CuIn2S2Se2 in C2, As substituting for Se, 1 in 10 by r²SCAN → DOS within ~0.4 eV of EF 0.539 states/eV per atom
Pd2Cu9Au3 in I4/mmm by r²SCAN → volume 14.6 Å³/atom
ordered In₀.₅Ga₀.₅Se₀.₂₅Te₀.₇₅ in P3m1, trigonal, V(Te) (q = 0) (site 1 of 3), 32-atom cell, from the pure elements by HSE06+D3(BJ) (remark: doubtful: it includes the strain energy of another functional's geometry) → ΔEf 2.66 eV
Ru₂Ni₂Cu₃ in R3m, rhombohedral by MS0 → DOS within ~0.4 eV of EF 0.928 states/eV per atom
MgZr₃Pt₂PdAl₂ in Cm, monoclinic, Al(Pt) (q = 0), 27-atom cell by r²SCAN+SOC → DOS within ~0.4 eV of EF 0.465 states/eV per atom
Al₂CO in P-4m2, tetragonal, Si(C), 1 in 8 by GGA-PBEsol → computed gap between the highest occupied and lowest unoccupied levels 0.190 eV
Pd₆NiIn₅ in Immm, orthorhombic by r²SCAN → heat of formation -0.47 eV atom⁻¹
Rh₃Pt₄ in Fmmm, orthorhombic by GGA-PBEsol → computed band-gap energy 0.00 eV
SrMgAg₅, (100)-oriented slab, about 7 Å thick, with Cu for the outermost Ag by HSE (remark: doubtful) → DOS within ~0.2 eV of EF 0.385 states/eV per atom
D0a Cu₃Al by r²SCAN → unit-cell parameter a 4.192 Å, unit-cell edge length b 5.159 Å, c-axis length 4.457 Å
Au₂Cu₈Si (100) surface in C2/m, monoclinic, 12.7 Å film by HSE → computed band-gap energy 0.00 eV
Ba₂FeWO₆ double perovskite in Fm-3m, cubic, Bi(Fe), 1 in 4 by optB86b-vdW → DOS within ~0.4 eV of EF 0.245 states/eV per atom, electron spin polarization in an energy window around EF -98.80 %, total magnetization of the cell 11 μ_B, highest spin moment of any atom 3.531 μ_B
ordered Mg₀.₆₂₅Zn₀.₃₇₅O in P3m1, trigonal, Al(Mg) (site 1 of 5), 1 in 15 by mBEEF → computed maximum bandgap in the neighbourhood of the Fermi energy 2.515 eV, computed gap between the highest occupied and lowest unoccupied levels 0.000 eV
PdAu2Sn2 in C2/c by BEEF-vdW → DOS within ~0.4 eV of EF 0.359 states/eV per atom
MgScNi in P4/mmm, tetragonal, V(Ni) (q = 0), 24-atom cell by r²SCAN-L → DOS within ~0.4 eV of EF 0.685 states/eV per atom
TaNbNi in Fmmm, orthorhombic, Pt(Ni), 1 in 12 by BEEF-vdW → DOS within ~0.4 eV of EF 1.015 states/eV per atom